DFT results

When BaO2 (space group Immm) is calculated with DFT-r2SCAN, the one-third of the trace of the high-frequency dielectric tensor is 3.208 and the polarization-averaged long-wavelength refractive index is 1.791. In experiments on BaO2 (I4/mmm), the refractive index is 1.85 (at 589 nm, greatest principal value).
We ran r2SCAN+D3(BJ)-ATM on ScMgNO (space group P4/mmm) (remark: doubtful) and found that its one-third of the trace of the high-frequency dielectric tensor is 6.205 and its polarization-averaged long-wavelength refractive index is 2.491.
When CsRb2InBr3Cl (space group Pm) (-0.8% biaxial strain in the (001) plane) is calculated with DFT-PBEsol, the one-third of the trace of the high-frequency dielectric tensor is 3.103 and the polarization-averaged long-wavelength refractive index is 1.762.
We ran DFT (LDA) on CsK2Br3 (space group Immm) and found that its one-third of the trace of the high-frequency dielectric tensor is 2.629 and its polarization-averaged long-wavelength refractive index is 1.621.
We ran DFT-r2SCAN on ScAl3GeO8 (space group Cm) and found that its one-third of the trace of the high-frequency dielectric tensor is 3.263 and its polarization-averaged long-wavelength refractive index is 1.806.
When indium gallium aluminum arsenide (InGaAlAs3) (space group Cc) (fixed InGaAlP3 cell) is calculated with DFT-PBEsol (remark: doubtful), the one-third of the trace of the high-frequency dielectric tensor is 11.15 and the polarization-averaged long-wavelength refractive index is 3.339.
When silver zinc indium sulfide (AgZn3InS5) (space group P1) (at a pressure of 1 GPa) is calculated with DFT-PBEsol (remark: doubtful), the one-third of the trace of the high-frequency dielectric tensor is 6.720 and the polarization-averaged long-wavelength refractive index is 2.592. In experiments on AgZn3InS5 (phase not stated) at ambient pressure, the refractive index is 2.4 (at 639 nm, in the basal plane, 298 K).
When sodium cadmium tin telluride (Na2CdSnTe4) (space group I-4) is calculated with r2SCAN+D3(BJ)-ATM, the one-third of the trace of the high-frequency dielectric tensor is 5.751 and the polarization-averaged long-wavelength refractive index is 2.398.
We ran DFT-PBEsol on CdZn2MgTe2Se2 (space group Pm) (remark: doubtful) and found that its one-third of the trace of the high-frequency dielectric tensor is 7.684 and its polarization-averaged long-wavelength refractive index is 2.772.
When rubidium zirconium bromide (Rb2ZrBr6) (space group Fm-3m) is calculated with DFT-PBEsol, the one-third of the trace of the high-frequency dielectric tensor is 3.669, the polarization-averaged long-wavelength refractive index is 1.915 and the n_e − n_o is 0.000.
When SbNO (space group Cc) is calculated with r2SCAN+D4, the one-third of the trace of the high-frequency dielectric tensor is 3.906 and the polarization-averaged long-wavelength refractive index is 1.976.
When AuLaSrSTe2 (space group Cmcm) (+1.6% (001) biaxial strain) is calculated with DFT-PBEsol (remark: doubtful), the one-third of the trace of the high-frequency dielectric tensor is 10.14 and the polarization-averaged long-wavelength refractive index is 3.184.
When lanthanum silver fluoride (LaAgF4) (space group P4/mmm) is calculated with DFT-r2SCAN, the one-third of the trace of the high-frequency dielectric tensor is 2.612, the polarization-averaged long-wavelength refractive index is 1.616 and the n_e − n_o is -0.018.
When yttrium lead bismuth oxide (YPb2BiO6) (space group C2/m) (fixed YPb2SbO6 cell) is calculated with DFT-r2SCAN, the one-third of the trace of the high-frequency dielectric tensor is 5.642 and the polarization-averaged long-wavelength refractive index is 2.375.
When PbAuTeF (space group P4/nmm) (at a pressure of 6 GPa) is calculated with DFT-r2SCAN (remark: doubtful: two programs disagree under PBEsol), the one-third of the trace of the high-frequency dielectric tensor is 13.84 and the polarization-averaged long-wavelength refractive index is 3.720.
We ran AK13 on Rb4ZnSb2 (space group R-3m) and found that its one-third of the trace of the high-frequency dielectric tensor is 3.730 and its polarization-averaged long-wavelength refractive index is 1.931.
We ran DFT-PBEsol on silver aluminum tin sulfide (AgAlSnS4) (space group I-4) and found that its one-third of the trace of the high-frequency dielectric tensor is 6.829, its polarization-averaged long-wavelength refractive index is 2.613 and its n_e − n_o is -0.040.
When α-silicon nitride is calculated with DFT-r2SCAN, the one-third of the trace of the high-frequency dielectric tensor is 4.016, the polarization-averaged long-wavelength refractive index is 2.004 and the n_e − n_o is -0.013. In the lab, it shows a refractive index of 2.1 (α, single crystal). In the lab, Si3N4 (phase not stated) shows an electronic permittivity of 4.
We ran DFT-r2SCAN on barium strontium calcium oxide (BaSr3CaO5) (space group Cm) and found that its one-third of the trace of the high-frequency dielectric tensor is 3.621 and its polarization-averaged long-wavelength refractive index is 1.903.
When Zn4SeTe3 (space group P3m1) is calculated with DFT-PBEsol (remark: doubtful), the one-third of the trace of the high-frequency dielectric tensor is 8.601, the Tr(κ_L)/3 at 300 K is 9.602 W m⁻¹ K⁻¹, the κ_lat ⊥ c at 300 K is 10.05 W m⁻¹ K⁻¹, the lattice thermal conductivity in the c direction at 300 K is 8.696 W m⁻¹ K⁻¹, the lattice thermal conductivity (κ_xx + κ_yy + κ_zz)/3 at 300 K with one isotope per element is 9.923 W m⁻¹ K⁻¹ and the polarization-averaged long-wavelength refractive index is 2.933.
When CsKLuInCl6 (space group R3) (on the lattice of CsKScInCl6) is calculated with r2SCAN+D3(BJ), the one-third of the trace of the high-frequency dielectric tensor is 3.016, the polarization-averaged long-wavelength refractive index is 1.737 and the n_e − n_o is -0.028.
We ran DFT-PBEsol on magnesium tantalate (space group C2/m) (remark: doubtful: the cells may differ in a second way, such as a distortion that only some of them made, so their differences needn't come from the stated change) and found that its one-third of the trace of the high-frequency dielectric tensor is 4.161.
When HfThCl8 (space group I-4m2) is calculated with GAM, the one-third of the trace of the high-frequency dielectric tensor is 3.971, the polarization-averaged long-wavelength refractive index is 1.993 and the n_e − n_o is -0.147.
We ran BLYP on BaZrN2 (space group P4/nmm) (at 12 GPa) (remark: doubtful) and found that its one-third of the trace of the high-frequency dielectric tensor is 7.527 and its polarization-averaged long-wavelength refractive index is 2.744.